α-Al2O3 [R-3c], Ni_i, charge +3, spin 1/2, about Ci symmetry, nucleus: Ni with 6 O at 1.85 to 1.98 Å and 2 Al at 2.27 to 2.28 Å, part of the defect and with the most spin by DD-PBE0 on HSE06 geometries (remark: not checked against measurements) => quadrupole coupling eQVzz/h of ⁶¹Ni -50.6 MHz
reaction Ru(C6H6)(chd)* → Ru(cyclo[CH2CHCHCHCHCH])(C6H6)* + H* on Ru(10-15) precovered with 5.9 O per nm², 1.69 nm² cell, chd: 1,3-cyclohexadiene by rev-vdW-DF2 (remark: this method missed its lab check on clean surfaces' barriers; the barrier may be far too high, as the path may not begin at the reactant's lowest pose; the layer rearranges into a higher form than its reference, and a lower one may exist; the search may have missed a lower arrangement of the layer; the barrier may be too low, as DFT didn't follow the whole path; the clean surface's value is doubtful) => energy of the transition state less that on the clean surface, both relative to the gas 0.98 eV